DFT results

Q: What does r²SCAN give for KNa₄(CN₂)₂(N₃) (space group C2/m)?
A: The net magnetization is 0.00 μB per atom.

Q: What does r²SCAN give for Ta₂Zn₃Al₁₄Ge (space group P4/nmm)?
A: The net magnetization is 0.00 μB per atom.

Task: estimate the GGA-PBEsol result for Ti4NbCN4 (space group R3m).
Answer: net magnetization 0.00 μB per atom

Task: estimate the r²SCAN+rVV10 result for CsInSe₂ (space group C2/c).
Answer: net magnetization 0.00 μB per atom

Q: What does r²SCAN give for Ti₃VSi₄ (space group Pm)?
A: The net magnetization is 0.00 μB per atom.

Q: What does r²SCAN give for Ti₄Zn₂O (space group C2/m)?
A: The net magnetization is 0.00 μB per atom.

Q: What does r²SCAN give for Sc6Zr2CN6 (space group Fm-3m)?
A: The net magnetization is 0.00 μB per atom.

Q: What does r²SCAN+rVV10 give for MoSiP₂S (space group P3m1)?
A: The net magnetization is 0.00 μB per atom.

Task: estimate the r²SCAN result for Ba₄RuO₆ (space group R-3c).
Answer: net magnetization 0.00 μB per atom

Q: What does r²SCAN give for ScZr2C3 (space group P-3m1)?
A: The net magnetization is 0.00 μB per atom.

Task: estimate the r²SCAN+U result for ZnFeO₂ (space group P-4m2).
Answer: net magnetization 0.00 μB per atom

Q: What does r²SCAN give for TiGe₇O₁₆ (space group P2)?
A: The net magnetization is 0.00 μB per atom.

Task: estimate the r²SCAN result for Sr₁₀O(AsO₄)₆ (space group P-6).
Answer: net magnetization 0.00 μB per atom

Q: What does r²SCAN+rVV10 give for Ga₃Al₆Sb₅As₄ (space group C2)?
A: The net magnetization is 0.00 μB per atom.

Q: What does r²SCAN give for K2Ag3S2I (space group R-3m)?
A: The net magnetization is 0.00 μB per atom.

Q: What does r²SCAN+rVV10 give for AgBi₂I₇ (space group P-1)?
A: The net magnetization is 0.00 μB per atom.

Q: What does revTPSS give for pyrochlore Y₂Rh₂O₇ (remark: the magnetic order is undecided)?
A: The net magnetization is 0.18 μB per atom.

Task: estimate the r²SCAN result for LiMgAlF₆ (space group P312).
Answer: net magnetization 0.00 μB per atom

Q: What does r²SCAN+rVV10 give for Bi2Sn2Te3 (space group R-3m)?
A: The net magnetization is 0.00 μB per atom.

Task: estimate the r²SCAN+rVV10 result for GeAs (germanium monoarsenide) (space group R3m).
Answer: net magnetization 0.00 μB per atom

Q: What does r²SCAN+rVV10 give for Y4As3Se (space group Pm-3m)?
A: The net magnetization is 0.00 μB per atom.

Q: What does r²SCAN give for RuVO₄ (space group Pc)?
A: The net magnetization is 0.00 μB per atom.

Task: estimate the r²SCAN result for Be₂SnAs₆ (space group C2/m).
Answer: net magnetization 0.00 μB per atom

Task: estimate the r²SCAN result for BaLaO₂ (space group R-3m).
Answer: net magnetization 0.00 μB per atom

Q: What does r²SCAN give for ErFe₂Ga₂C (space group P4/mmm) (remark: 4f moments left out)?
A: The net magnetization is 0.00 μB per atom.

Q: What does r²SCAN give for TlPbTa₃O₇(TeO₃)F₂ (space group P2₁2₁2₁)?
A: The net magnetization is 0.00 μB per atom.

Q: What does r²SCAN+rVV10 give for CsKZn2As2 (space group P-3m1)?
A: The net magnetization is 0.00 μB per atom.

Task: estimate the HSE result for CaPb₂TeO₆ (space group R3).
Answer: net magnetization 0.00 μB per atom

Q: What does GGA-PBEsol give for Hf₂ZrMoO (space group P4/mmm)?
A: The net magnetization is 0.00 μB per atom.

Task: estimate the r²SCAN result for Pd₂In₂Ga (space group P-3m1).
Answer: net magnetization 0.00 μB per atom

Q: What does HSE give for Zn₃WN₄ (space group P-43m)?
A: The net magnetization is 0.00 μB per atom.

Q: What does r²SCAN+rVV10 give for IrTe₃ (space group Im-3)?
A: The net magnetization is 0.00 μB per atom.